DFT results

Compound  Space group  Method  Result
LuNiZnIn4  P4/mmm, tetragonal  PBEsol  density 8.99 g/cm³; states at Fermi level 0.31 per eV per atom
KF5  Fmm2, orthorhombic  vdW-DF3-opt2  energy above competing phases 5 meV/atom
AuNbS2  P63/mmc, hexagonal  r2SCAN  formation energy -0.95 eV/atom
Mg2OsH6  Fm-3m, cubic  r2SCAN  theoretical band gap 3.83 eV
NaAg2PS4  I-42m, tetragonal  r2SCAN  volume 22.5 Å³/atom
GaAlSeS2  Imm2, orthorhombic  HSE06+D3  formation energy -0.93 eV/atom
CsSc3Bi2Te2  P3m1, trigonal  PBEsol  formation energy -0.98 eV/atom
Be2AlAsSe2  Imm2  r2SCAN+rVV10  magnetic moment 0.00 μB/atom
KAlF4  Cmcm, orthorhombic  r2SCAN, of the electrons alone, at long wavelengths  refractive index 1.373; birefringence 0.010
Mg2AsI  P63mc, hexagonal  r2SCAN, averaged at 300 K  mean hole mass 1.325 mₑ
Cs2NaGaP2  Ibam  HSE06  theoretical least direct gap 2.21 eV
SrNiSn3  I4mm, tetragonal  r2SCAN  highest vibration at Γ, without the longitudinal shift 216 cm⁻¹; lowest optical vibration 71 cm⁻¹; frequency of Sr in step with its own copies 97 cm⁻¹